First-principles data

Within DFT (PBEsol), Co4GeSi3 in #146 ((0001) in-plane biaxial strain of -1%) is found to have an E_strain of 2.907 meV atom⁻¹ and a half-trace of the in-plane stress tensor (compression negative) of -4.290 GPa.

Within PBE+D3(BJ), tsumoite (BiTe) ((0001) in-plane biaxial strain of -0.5%) is found to have an E_strain of 0.402 meV atom⁻¹ and a half-trace of the in-plane stress tensor (compression negative) of -0.330 GPa.

In5Ga3O12 in P1 (+1% biaxial strain in the (001) plane) was studied in PET-OMAD-S (machine-learned potential), where its E_strain equals 1.744 meV atom⁻¹ and its half-trace of the in-plane stress tensor (compression negative) equals 2.508 GPa.

Within MACE-MPA-0+D3(BJ) (machine-learned potential), AsGa3Sb2 in #119 (uniaxial [001] strain of +2.4%) is found to have an E_strain of 2.108 meV atom⁻¹ and an axial stress under uniaxial loading (tensile positive) of 1.093 GPa.

Within DFT-LDA, a two-dimensional (2D) nanosheet of S2Zr (biaxially strained in plane by +0.75%) is found to have an E_strain of 0.888 meV atom⁻¹ and an average in-plane stress σ2D (+ tensile, − compressive) of 0.707 N/m.

A two-dimensional (2D) nanosheet of S2W (biaxially strained in plane by -1.5%) was studied in GFN1-xTB (tight binding), where its E_strain equals 6.003 meV atom⁻¹ and its average in-plane stress σ2D (+ tensile, − compressive) equals -2.225 N/m.

La4Zr3O12 in R-3 (+1% biaxial strain in the (0001) plane, other dimensions held) was studied in MACE-MPA-0 (machine-learned potential), where its E_strain equals 3.540 meV atom⁻¹ and its half-trace of the in-plane stress tensor (compression negative) equals 3.941 GPa.

α-LiGaO2 in R-3m (+2.4% uniaxial strain along [11-20]) was studied in DFT (r2SCAN), where its E_strain equals 4.272 meV atom⁻¹ and its axial stress under uniaxial loading (tensile positive) equals 6.841 GPa.